diamond cubic Si (space group Fd-3m), Ga on Si's site next to interstitial C, charge 0, spin 1/2, about C2v symmetry, nucleus: Si with 4 Si at 2.36 to 2.37 Å, 4.95 Å from the atom with the most spin, mean of 4 alike
functional: PBEsol on HSE06 geometries
Voronoi spin population of the atom: 0.003 electrons

4H-SiC, defect pair of a substitutional F impurity at the C site and a substitutional B impurity at the C site (FC–BC), 4H polytype, charge +1, spin 1/2, on the quasi-cubic site of C and the quasi-cubic site of C, about C1 symmetry, nucleus: Si with 3 C at 1.89 to 1.90 Å and 1 B at 1.96 Å, 6.32 Å from the atom with the most spin
functional: DD-PBE0 on HSE06 geometries
remark: this charge is never the stable one
Voronoi spin population of the atom: 0.013 electrons

α-quartz SiO2, defect pair of a substitutional F impurity at the O site and a substitutional Al impurity at the Si site (FO–AlSi), charge -1, spin 1/2, about C1 symmetry, nucleus: Si with 3 O at 1.63 to 1.65 Å, with the most spin
functional: r2SCAN on HSE06 geometries
remark: this charge is never the stable one
Voronoi spin population of the atom: 0.547 electrons

β-Si3N4, Ta interstitial (Ta_i), charge +2, spin 3/2, about S6 symmetry, nucleus: Si with 4 N at 1.73 to 1.74 Å, 5.76 Å from the atom with the most spin, mean of 6 alike
functional: DD-PBE0 on HSE06 geometries
Voronoi spin population of the atom: 0.001 electrons

baddeleyite-type HfO2, B interstitial (B_i), charge -2, spin 1/2, about C1 symmetry, nucleus: Hf with 7 O at 2.03 to 2.29 Å and 1 B at 2.55 Å, 2.55 Å from the atom with the most spin
functional: PBEsol on HSE06 geometries
remark: this charge is never the stable one
Voronoi spin population of the atom: 0.143 electrons

wurtzite GaN (space group P63mc), substitutional Mn impurity at the Ga site (MnGa), charge -1, spin 5/2, about C3v symmetry, nucleus: Mn with 4 N at 2.07 to 2.08 Å, part of the defect and with the most spin
functional: HSE06
Voronoi spin population of the atom: 4.565 electrons
atomic s spin population ρs (PAW sphere): 0.028 electrons
net p-electron spin within the atom's projector augmented-wave sphere: 0.072 electrons
d-projected spin magnetization within the atom's PAW sphere: 4.302 electrons